Calculated properties

the gas-phase dissociative electron attachment e⁻ + Co(CO)(NO)(NMe3) → Co(NO)(NMe3)⁻ (as loosely held pieces) + CO; r2SCAN-D4//ωB97X-D3(BJ) (remark: not checked against measurements); Eth (thermochemical, 0 K): 2.36 eV
gas-phase dissociative ionization e⁻ + SeCl(NEt2) → Se(NEt2)⁺ + Cl + 2 e⁻; B2GP-PLYP-D3(BJ)//ωB97X-D3(BJ) (remark: not checked against measurements); Eth (thermochemical, 0 K): 9.88 eV